{"formula": "BeSnBi2", "sg": "I4/mmm", "xc": "r2SCAN+rVV10", "atomic volume [Å³/atom]": 26}
{"formula": "SiTeO5", "sg": "I-4", "xc": "r2SCAN+rVV10", "net magnetic moment μ [μB/atom]": 0.0}
{"formula": "Mn3Al", "sg": "P63/mmc", "case": "(21-31) surface", "xc": "r2SCAN meta-GGA", "surface energy σ [J/m²]": 1.8}
{"formula": "Ga3P4", "sg": "Cm", "xc": "r2SCAN+rVV10", "crystal density [g/cc]": 3.93, "energy relative to the most stable decomposition products [meV/atom]": 29}